Simulation summary

According to rev-vdW-DF2, the reaction Ir(cod)(Cp)* → Ir(cyclo[CCHCHCHCH])(cod)* + H* on Ir(211) precovered with 7.7 NH per nm² (1.82 nm² cell, cod: 1,5-cyclooctadiene) (remark: this method missed its lab check on clean surfaces' barriers; the clean surface was searched harder than the layer; the clean surface's value is doubtful; it binds differently on the clean surface) has a ΔΔE_TS (covered − clean, each vs. gas phase) of 2.63 eV. According to RPBE//rev-vdW-DF2, Ru(C2H5)Cp(CO)2* → Ru(CH3CH)Cp(CO)2* + H* on Ru(0001) precovered with 5.0 C2H5 per nm² (slab cell with a surface area of 1.59 nm²) (remark: the layer rearranges into a higher form than its reference, and a lower one may exist; the search may have missed a lower arrangement of the layer; it binds differently on the clean surface) has a ΔΔE_TS (covered − clean, each vs. gas phase) of 3.26 eV.